First-principles data

With r²SCAN+rVV10, we obtain for the 180° ferroelectric domain wall parallel to (100) in the polar orthorhombic (Pca2_1) phase of HfO2 (under -3% biaxial strain in the plane perpendicular to the polar axis, tetragonal pattern retained, polar layers displaced by ½ unit cell) a mean Hf bond length inside a domain of 2.117 Å, an average bond length of Hf at the domain wall of 2.153 Å and a d_mean(Hf) at the domain-wall-motion transition state of 2.121 Å.
Calculations on hydroxyl-covered monoclinic ZrO2(001) with a bridging OH density of 7.5 × 10¹⁴ cm⁻² with PBEsol ΔSCF on r²SCAN+rVV10 geometries (remark: its lab check passed, but had no case like this; its calibration, in a metal, may not carry over) yield an E_B(Zr 3d5/2) (interior site ~5 Å deep, E_vac = 0, calibrated to one experimental line) of 186.25 eV.
Calculations on the first transition state in the aqueous oxidation of the In-Sb bond of In(OH)2(H2O)-SbH2 (a cluster model of InSb) by H2O2 (3 further explicit waters, etchant at 1 mol/L, multistep oxidation; at this point: In-O forms and 2 H transfers) with ωB97M-V/SMD//B3LYP-D4 yield an In-Sb Wiberg bond order (bond to the leaving group) of 1, an intrinsic atomic orbital (IAO) charge on the In center of 1.20 e, a charge of the departing Sb atom in the intrinsic atomic orbital basis of 0.13 e and a forming-bond In–O Wiberg index of 0.24.
Calculations on (1-ethyl-1,4-cyclohexadiene)(ethylbenzene)ruthenium adsorbed on a full inhibitor layer of aniline (bound by aniline → C6H6N* + ½ H2; 1.9 per nm²) on clean (0001) surface of ruthenium (1.57 nm² of surface per supercell) with transition-state theory on r²SCAN+rVV10 (remark: not checked against measurements; with estimated vibrations) yield a molecular desorption activation energy from the local Arrhenius slope at 250 °C of 1.04 eV, a log10 of the desorption prefactor of the molecularly adsorbed species in s⁻¹ at 250 °C of 19.1, a log10 of the rate coefficient for molecular desorption in s⁻¹ at 150 °C of 6.7, a log10 of the rate coefficient for molecular desorption in s⁻¹ at 250 °C of 9.1 and a log10 of the rate coefficient for molecular desorption in s⁻¹ at 350 °C of 10.7.
Calculations on the reaction Al* + 3 F* + CH4(g) → Al vacancy + AlF2(CH3)(g) + HF(g) at a top Al atom (originally bonded to 4 F and 2 O) on amorphous AlOF (in a rebuilt form of the surface, 1.39 nm² cell) with RPBE//r²SCAN+rVV10 (remark: r2SCAN+rVV10 missed its lab check on which materials etch; one site of one small amorphous model) yield an overall reaction energy per removed atom of 4.67 eV.
Calculations on the aqueous cleavage of the Ga-O bond of Ga(OH)2(H2O)-OZn(OH)(H2O)2 (a cluster model of an oxide of In, Ga, Zn or Sn, such as IGZO or ITO) by acid hydrolysis with H3O⁺ (3 more waters included explicitly, 1 mol dm⁻³ etchant, proceeds by hydrolysis) with ωB97M-V/SMD//B3LYP-D4 (remark: this method missed its lab check; includes the metal's uptake of water; the metal may hold too few waters; forms with a further bridge, which can be much lower, were left out) yield a relative Gibbs energy of the pre-reactive complex (25 °C, separated reactants as zero) of -49.9 kJ mol⁻¹, a Gibbs energy of activation Δ‡G from separated reactants (gallium–oxygen bond cleavage, T = 25 °C) of 19.8 kJ mol⁻¹ and a G(product complex) − G(separated reactants) at 25 °C of -30.5 kJ mol⁻¹.
Calculations on the gas-phase reaction MnCp(vtms)(CO)2 → MnCp(vtms)(CO) + CO (vtms: vinyltrimethylsilane) with a collision-limit estimate on ωB97M-V//PBE0-D3(BJ) (remark: not checked against measurements; the functionals disagree widely) yield an upper-bound log10 k(p→∞) at 200 °C, with k in s⁻¹ of 5.8, an upper-bound log10 k(p→∞) at 300 °C, with k in s⁻¹ of 8.1 and an upper-bound log10 k(p→∞) at 400 °C, with k in s⁻¹ of 9.7.
Calculations on the reaction WCl5* + AlH2* → WCl4* + AlH2Cl* on W(110) with harmonic transition-state theory on optB88-vdW//rev-vdW-DF2 (remark: the same calculation in rev-vdW-DF2 missed its lab check on barriers; the barrier may be far too high, as the path may not begin at the reactant's lowest pose; only an estimate, as no saddle converged) yield a log10 k_fwd (s⁻¹ per site, unit coverages) at 200 °C of 5.9, a log10 k_fwd (s⁻¹ per site, unit coverages) at 300 °C of 7.1, a log10 k_fwd (s⁻¹ per site, unit coverages) at 400 °C of 8.0 and a log10 k_b (s⁻¹ per site, unit coverages) at 300 °C of -0.7.
With ωB97M(2)//PBE0-D3(BJ), we obtain for the gas-phase reaction AlH2(CH3CH(CH3)O) → AlH2(CH3CHO) + CH3 (remark: not checked against measurements) a reaction enthalpy Δ_rH at T = 298 K of 366.2 kJ mol⁻¹.
Calculations on a freestanding (-111)-oriented monoclinic Hf0.5Zr0.5O2 (P21/c) thin film with a thickness of 6 cation layers (Hf and Zr ordered on alternating planes, unpassivated) with r²SCAN+rVV10 (remark: not checked against measurements; the k-mesh can miss a band edge) yield an ionization energy averaged over both surfaces of 6.83 eV, an E_vac − E_CBM averaged over both faces of 2.88 eV and a theoretical E_g (counting any surface states) of 3.95 eV.
Calculations on a Zr atom (bonded to 6 O at 2.03 to 2.42 Å and 1 N at 2.32 Å; 2.5 Å into the amorphous ZrO2 from the electrode's outer plane) in a stack of amorphous ZrO2 film with TiN(001) top and bottom electrodes with r2SCAN (remark: one small model of the interface; the stack has a lower, rebuilt form) yield a ground-state Bader charge of Zr of 2.63 e and a core-hole-induced increase in on-site electron occupation for bands within about 1 eV of E_F of 0.88.
With HSE06 on r²SCAN geometries, we obtain for an O atom (bonded to 2 In and 1 Zn at 1.91 to 2.19 Å) in InGaZnO4 (amorphous, low density, 4.75 g/cm³) (defect-free, melt-quenched sample 6) (remark: such values missed their lab check; a learned potential made the glass) a C_Q(¹⁷O) of 4.42 MHz.